According to r2SCAN+rVV10, Sc2GeSe4 (Fd-3m) has a shear modulus of 8 GPa and a Young's modulus of 24 GPa.
According to r2SCAN meta-GGA, rhombohedral Ag₂IrWO₆ (silver iridium tungsten oxide) (R3, no. 146) has a volume of 14 Å³/atom.
According to r2SCAN+rVV10, IrPtSnSiSb (Cmc21) has an energy of formation of -0.4 eV/atom.
According to r2SCAN meta-GGA, hexagonal intermetallic U₂NiIr₃ (P6₃/mmc, no. 194) has a bulk modulus of 198 GPa.
At the r2SCAN meta-GGA level, the (100) surface of Mn8Ge (I4/mmm) shows a surface energy of 1.7 J/m2.
According to HSE06 hybrid DFT, triclinic (NH₄)₂K₃Al₄TaF₂₂ (P1, no. 1) has a computed band gap of 6.9 eV.
At the r2SCAN+rVV10 level, NbAsS5 (P-1) shows an energy of formation of -0.6 eV/atom.
According to r2SCAN+rVV10, a (110)-oriented surface of tetragonal Ba₂As (barium arsenide) (I4/mmm, no. 139) has a work function of 2.1 eV.